DFT-r2SCAN gives a Zn atom (bonded to 5 O; 3.93 Å from the defect) at interstitial H (charge +1; as a hydroxyl; nearest metals Zn at 2.5 Å, Ga at 2.5 Å, In at 2.6 Å, In at 3.4 Å and In at 3.4 Å) in amorphous InGaZnO4 (remark: such values missed their lab check; a learned potential made the glass) a nuclear quadrupole coupling constant C_Q of ⁶⁷Zn of 13.9 MHz and an asymmetry ηQ of the quadrupole coupling tensor of 0.74.